rev-vdW-DF2 gives Sc(Me-amd)Cp2 adsorbed on Al/Sc-terminated Al3Sc(111) precovered with 6.9 CH3 per nm² (2.03 nm² cell, Me-amd: N,N'-dimethylacetamidinate) (remark: this method missed its lab check on clean surfaces) an energy of adsorption (negative = exothermic) of -0.68 eV.
r²SCAN with HSE06 band edges predicts that a substitutional Ba impurity at the Y site in rhombohedral yttrium oxyfluoride (remark: a further charge may be stable; this method missed its lab check) has a highest thermodynamically stable charge state of 1 e and a lowest stable charge state of -1 e.
HISS predicts that a Ga vacancy near the Al₂O₃/Ga-terminated GaAs(001) interface (0.1 Å into the GaAs from interface 1, the upper cation-terminated (001) face of GaAs against Al2O3, at a site bonded to 2 As + 3 O, Fermi level at the VBM of GaAs, against α-Ga) (remark: one site in one model; includes a wider rearrangement of the stack; not converged with the cell's size; a hybrid's energy for a metal is a doubtful reference; not checked against measurements) has a formation energy of the defect with charge q = 0 of 3.15 eV, a formation energy of the defect with charge q = -2 of 4.36 eV and a formation energy of the defect with charge q = -3 of 5.07 eV.
PW6B95-D3(BJ)//ωB97X-D3(BJ) gives RhH(CO)₄ + Ga(CH₃)₃ → Rh(CH₃)(CO)₄ + GaH(CH₃)₂ (gas-phase ligand exchange) (remark: not checked against measurements) a ΔrH(298 K) of 61.2 kJ mol⁻¹.
DFT (LDA) predicts that anatase TiO₂:In (2 In replacing Ti, 1 O vacancy, 16-formula-unit cell) (lowest arrangement found, stress-free) (remark: the same calculation in r2SCAN+rVV10 missed its lab check; the rutile cell can't hold a distortion that may lower it; these methods wrongly put other TiO2 phases below rutile) has a relative energy (rutile = 0) of -6.0 meV per formula unit.
hybrid DFT (HSE06) predicts that a Sc–Al defect pair (Sc(Hf)–Al(Zr)) in HZO (HfZrO₄) (space group Pc, no. 7) (polar orthorhombic phase, Hf and Zr in alternate (001) planes, charge -1, spin 1/2, about C1 symmetry, nucleus: O with 1 Al at 1.98 Å, 1 Zr at 2.04 Å and 1 Hf at 2.13 Å, 2.5 Å from the atom with the most spin) (remark: this charge is never the stable one) has a ¹⁷O isotropic hyperfine coupling constant of -15.2 MHz, a ¹⁷O dipolar hyperfine coupling T (A∥ = a_iso + 2T) of -12.1 MHz, an oxygen-17 quadrupole coupling constant (QCC) of -1.43 MHz, a η_EFG of 0.66, a N↑ − N↓ in the atom's Voronoi cell of 0.068 electrons and an integrated s spin density inside the atomic PAW sphere of 0.002 electrons.
r²SCAN-D4//ωB97X-D3(BJ) gives the gas-phase oxidative addition Ir(EtCp)(CO) + Si2H6 → Ir(EtCp)(SiH3)2(CO) (remark: the same calculation in ωB97M-V missed its lab check on transition metals' reaction enthalpies; strong spin-orbit coupling is left out) a ΔrH(298 K) of -335.6 kJ mol⁻¹.
LAK on r²SCAN geometries gives an O atom (bonded to 2 In and 1 Ga; 3.16 Å from the defect) at an O vacancy (charge +2; the missing O was bonded to 1 In and 2 Ga; nearest metals Ga at 2.6 Å, In at 2.7 Å, In at 2.9 Å, Ga at 2.9 Å and Ga at 3.5 Å) in amorphous InGaO_x (In/Ga = 2/1) (remark: such values missed their lab check; a learned potential made the glass; includes a lasting rearrangement of the glass) a ¹⁷O QCC (C_Q) of 5.14 MHz.
DFT (r2SCAN) predicts that cleavage along a (0001) plane doped with Co at Ru sites in ruthenium metal (Ru) (space group P6₃/mmc, no. 194) (3.95 Co per nm² or 1 per 4 primitive cells of the plane, neutral cell, cut between atomic planes 2.13 Å apart) (remark: not checked against measurements) has a relaxed cleavage energy (sum over both faces) of 5.45 J/m².
r²SCAN+rVV10 predicts that the reaction Si-O + NH3 → Si-NH2 + H-O of one molecule with one Si-O bond in densified non-crystalline SiO₂ (at one 1.61 Å bond picked as typical, with the attacked Si bonded to 4 O, and the leaving O to 2 Si at an angle of 148° to the bond) (remark: the glass is a bond-switching model) has a calculated zone-centre energy gap of the cell prior to the molecule's arrival of 6.13 eV, a calculated Eg(Γ) of the cell in the reactant complex of 4.30 eV and a calculated Γ-point band gap of the product supercell of 5.62 eV.
PBEsol on r²SCAN geometries predicts that Nb solute in trinickel silicide (Ni₃Si) (space group Pm3̄m, no. 221) (rich limits set by the pure elements or spontaneous vacancies, ignoring other compounds) (remark: not checked against measurements; a lower, disordered structure isn't counted; this route is in doubt) has a Q_int (equilibrium, Ni-rich, from the most stable site) of 7.14 eV and a Q_int (equilibrium, Si-rich, from the most stable site) of 5.65 eV.
RPBE gives Si diffusion along the Σ5 (001) twist grain boundary in bcc W (remark: the same calculation in r2SCAN missed its lab check) a barrier to silicon migration by an interstitial or interstitialcy mechanism along [310] of 1.73 eV and a barrier to silicon migration by an interstitial or interstitialcy mechanism along [1̄30] of 1.73 eV.
r²SCAN with semicore states gives an In atom (bonded to 4 O at 2.06 to 2.09 Å) in amorphous In-Zn oxide (In:Zn = 1:1) (defect-free, quenched sample 5) (remark: such values missed their lab check, which had only other elements; a learned potential made the glass) an indium-115 quadrupolar coupling C_Q of -234 MHz.
RPBE//r²SCAN+rVV10 gives the reaction Ga(C2H5)* + F* + Zn(C2H5)2(g) → Ga(C2H5)2* + ZnF(C2H5)(g) at the added Ga atom (originally bonded to 6 F) on GaF3(01-12) with one added GaF3 unit (2.01 nm² cell) (remark: not checked against measurements) a ΔE_rxn for the ligand-uptake step of -0.42 eV.
r²SCAN with semicore states predicts that an O atom (bonded to 3 In and 1 Zn at 2.09 to 2.20 Å) in amorphous In-Ga-Zn oxide (In:Ga:Zn = 5:1:6) (defect-free, quenched sample 7) (remark: such values missed their lab check; a learned potential made the glass) has a ¹⁷O QCC (C_Q) of -3.07 MHz.
DFT (r2SCAN) predicts that the 11 O atoms (those within 4 Å of the defect) at an O vacancy (charge 0; the missing O was bonded to 4 Zn; nearest metals Zn at 1.6 Å, Zn at 1.7 Å, Zn at 1.8 Å, Zn at 2.0 Å and Zn at 3.4 Å) in amorphous In-Zn oxide (In:Zn = 1:5) (remark: not checked against measurements; a learned potential made the glass) has an average defect-induced change in the initial-state O 1s binding energy of the same atoms of -0.01 eV.
r²SCAN+rVV10 gives the band of the Si-B stretch of BH2 bonded to two Si (the lower in wavenumber of 2 such; one mode per cell) at the reacting site after the step BH3(g) + H* → BH2* + H2(g) (at a surface Si atom) on Si(001)-2x1 with a chemisorbed H layer (2.4 nm² cell) (remark: other bonds also changed, which the equation doesn't show; the product may have lower forms) a harmonic vibrational wavenumber ν̃ of 474 cm^-1 and a harmonic wavenumber after deuteration (H → D) of 452 cm^-1.
PBE0-D3(BJ)/SMD//B3LYP-D4 gives Si–N bond cleavage by F⁻ in the silicon nitride cluster model Si(OH)₃-NHSiH₃ in aqueous solution (4 further explicit waters, etchant at 1 mol/L, associative path) (remark: this method missed its lab check) a Gibbs energy ΔG of the post-reactive complex relative to the reactants at infinite separation (25 °C) of -15.2 kJ mol⁻¹.
CCSD(T)//ωB97X-D3(BJ) predicts that the gas-phase dissociative ionization e⁻ + AlMe2(CH2Ph) → AlMe(CH2Ph) + CH3⁺ + 2 e⁻ (remark: not checked against measurements) has a thermodynamic threshold (T = 0 K) of 13.35 eV.
LAK on r²SCAN geometries predicts that an H atom (neighbours Zn at 1.56 Å (which has 3 O), Zn at 1.65 Å (3 O); nearest O at 2.25 and 2.71 Å) at an O vacancy holding one H (charge -1; as H on metal; the missing O was bonded to 2 In and 1 Zn; nearest metals In at 1.8 Å, In at 1.9 Å, Zn at 2.2 Å, Ga at 3.3 Å and Zn at 3.5 Å) in amorphous InGaZnO4 (cooled at 3 K/ps) (remark: such values missed their lab check, which had only other elements; a learned potential made the glass; it may ionize in a larger cell; metals trap two of the electrons, and in HSE06 such forms are almost never as stable as charge +1) has a ²H quadrupole coupling constant C_Q of 0.073 MHz and a quadrupolar asymmetry of 0.62.
hybrid DFT (HSE06) predicts that a substitutional Ru impurity at the Al site in Al₇BN₈ (space group Cm, no. 8) (an ordered alloy, on the 4b site with 4 N neighbours at a mean 1.90 Å) has a d_min(Ru–N), q = -3 of 2.09 Å and an off-center distance of the Ru dopant, charge state -3 of 0.50 Å.
r²SCAN on r²SCAN+rVV10 geometries predicts that intact adsorbed EtNH2 on a-Al₂O₃ with OH coverage of 7.2 nm⁻² (coverage 0.90 per nm²) (remark: one small patch, and a learned potential made the glass; the surface is metastable, as it has a lower form) has an adsorption-induced vacuum level shift ΔE_vac (relative to the surface without adsorbate) of -0.78 eV.
LAK on r²SCAN geometries predicts that a Zn atom (bonded to 4 O at 1.92 to 1.97 Å) in amorphous In-Ga-Zn-O (In:Ga:Zn = 3:1:1) (defect-free, quenched sample 5) (remark: such values missed their lab check; a learned potential made the glass; the sign means little, as η is near 1) has a ⁶⁷Zn quadrupolar coupling constant C_Q of -7.8 MHz.
DFT (r2SCAN) predicts that a Ga atom (bonded to 4 O; to 5 O without the defect; 2.65 Å from the defect) at an O vacancy (charge +2; the missing O was bonded to 3 Ga; nearest metals Ga at 2.1 Å, Ga at 2.3 Å, Ga at 2.7 Å, Ga at 2.7 Å and Ga at 3.8 Å) in amorphous InGaO_x (In/Ga = 1/5) (remark: not checked against measurements; a learned potential made the glass; without the cell's charged background, about 0.2 eV higher per unit of positive charge; with the core hole its sign may differ) has a Ga 1s XPS binding energy shift (initial-state approximation) referenced to the mean of all Ga sites in the defect-free film of -0.18 eV and a Ga 1s binding energy shift in the initial-state approximation, relative to the same atom without the defect of -0.05 eV.
DD-PBE0 predicts that an O vacancy holding one H in amorphous In-W oxide (In:W = 14:1) (mean over sites) (remark: a learned potential made the glass; not checked against measurements; only 6 of 12 sites gave a value) has a ΔEr per H, empty vacancy (charge +2) + H₂(g) → filled vacancy (charge +1), Fermi level at the conduction-band minimum, negative = exothermic of 0.05 eV.
RPBE at r²SCAN's lattice gives a F–Be defect pair (Fᵢ–Be(Ga)) in hexagonal gallium(III) nitride (charge -1, Cs symmetry) a length of the defect's Be-F bond of 1.557 Å.
r²SCAN+rVV10 predicts that a free-standing (111) film of 6 cation layers cut from polar orthorhombic (Pca21) HfO2 (polar axis c, with 1 × (OH⁻ added on the positive face and H⁺ added on the negative face), doped with 1 Si for Hf per 45 Å² cell, dopants in the outermost cation layer at the polarization's positive face) (remark: not checked against measurements) has an average effective coordination number of Si of 3.9, an average bond length around silicon of 1.643 Å, a mean net atomic charge of Si from Bader analysis of 3.20 e and a mean per-bond change in bond vector at large distances from the dopants of 0.01 Å.
HSE06 on r²SCAN geometries gives an In atom (bonded to 5 O; 3.89 Å from the defect) at an O vacancy (charge 0; the missing O was bonded to 3 In and 1 Zn; nearest metals In at 2.1 Å, Zn at 2.1 Å, In at 2.1 Å, In at 2.4 Å and In at 3.8 Å) in amorphous InZnO_x (In/Zn = 5/1) (remark: such values missed their lab check, which had only other elements; a learned potential made the glass; it may ionize in a larger cell) an indium-115 quadrupolar coupling C_Q of 157 MHz.
LAK on r²SCAN geometries predicts that a Ga atom (bonded to 4 O; 3.37 Å from the defect) at an O vacancy (charge 0; the missing O was bonded to 3 Ga; nearest metals Ga at 1.4 Å, Ga at 1.7 Å, Ga at 2.5 Å, Ga at 3.3 Å and Ga at 3.4 Å) in Ga₂O₃ in the amorphous state (remark: such values missed their lab check; a learned potential made the glass) has a ⁷¹Ga C_Q of 20.5 MHz.
HISS predicts that an O vacancy near the interface of SiO2 on the polar faces of Al0.25Ga0.75N (1.4 Å into the amorphous SiO2 from interface 2, the N face, (000-1), of Al0.25Ga0.75N against SiO2, at a site bonded to 2 Si) (remark: one site in one model; not converged with the cell's size; the same calculation in HSE06 missed its lab check) has a U_eff (q = +1) of -1.21 eV.
r²SCAN+rVV10 gives tetragonal P42/nmc HfO₂ with La substituting 6.25% of the cation sites and H substituting 3.12% of the anion sites (stress-free, one quasi-random Hf30La2O62H2 cell) (remark: the tetragonal cell is distorted, and is tetragonal only on average) a mean BEC of La of 4.23 e, a mean BEC of Hf of 5.24 e, a mean BEC of O of -2.64 e and a mean BEC of H of -0.96 e.
r²SCAN on HSE06 geometries gives a substitutional Ir impurity at the Si site in 4H-silicon carbide (space group P6₃mc, no. 186) (4H polytype, charge -2, spin 3/2, on the hexagonal site of Si, about C3v symmetry) a sum of C atomic spin populations of 1.16 electrons, a sum of Ir atomic spin populations of 1.21 electrons and a sum of Si atomic spin populations of 0.63 electrons.